First-principles data

Within r2SCAN meta-GGA, HfTiSi$_4$ (Amm2) is found to have a density of states within about 0.2 eV of the Fermi level of 0.206 states/eV per atom.
TiAs (F-43m) was studied in DFT-LDA, where its density of states within about 0.2 eV of the Fermi level equals 1.138 states/eV per atom and its mean Fermi velocity equals 2.528 10⁵ m/s.
A sheet of HfSTe was studied in GGA-PBEsol, where its density of states within about 0.2 eV of the Fermi level equals 0.155 states/eV per atom.
NiCuZn$_2$ (Pmmm) (biaxial ε$_∥$ = +1.2%, (010) plane) was studied in vdW-DF-cx, where its density of states within about 0.2 eV of the Fermi level equals 0.387 states/eV per atom, its mean Fermi velocity equals 6.863 10⁵ m/s, its energy relative to the unstrained cell equals -0.080 meV/atom and its mean in-plane stress, positive in tension equals -0.084 GPa.